Simulation summary

Mg_B-O_N in h-BN [P63/mmc] (experimental lattice constants, q = 0) was studied in DFT (r2SCAN) (remark: such values missed their lab check, which had only other elements), where its B 1s initial-state CLS (binding-energy scale, perfect-crystal reference) of one atom at a distance of 2.1 Å from the defect centre equals 0.94 eV, its B 1s initial-state CLS (binding-energy scale, perfect-crystal reference) of one atom at a distance of 2.2 Å from the defect centre equals 0.94 eV, its ΔEB(B 1s) relative to the perfect crystal (initial state, mean of 2 atoms 2.6 Å from the defect centre) equals -0.81 eV, its B 1s initial-state CLS (binding-energy scale, perfect-crystal reference) of one atom at a distance of 3.0 Å from the defect centre equals -0.97 eV, its initial-state B 1s BE shift vs. pristine bulk (one atom at 3.1 Å from the defect center, lower-valued of 2 distinct environments there) equals -0.95 eV and its initial-state B 1s core-level binding energy shift relative to the pristine crystal for an atom 3.1 Å from the defect center (higher value of 2 inequivalent site types at that distance) equals 0.70 eV.